PBEsol predicts that Cu$_{6}$NBr$_{3}$ (Fm$\bar{3}$m) (remark: doubtful: the gap is so narrow that the bands may be inverted) has a directionally averaged hole effective mass (harmonic mean) of 0.595 m0.
PBEsol gives TiHfSr$_{2}$O$_{6}$ (P4/mmm) ((110)-plane biaxial strain: +4.5%) a directionally averaged hole effective mass (harmonic mean) of 1.370 m0 and a mean in-plane stress (negative in compression) of 14.16 GPa.
PBEsol gives Mg4Ta2S9 (P-3c1) a directionally averaged hole effective mass (harmonic mean) of 0.547 m0.
revTPSS predicts that Hf$_{2}$SrBaO$_{6}$ (R3m) (remark: doubtful) has a directionally averaged hole effective mass (harmonic mean) of 1.197 m0.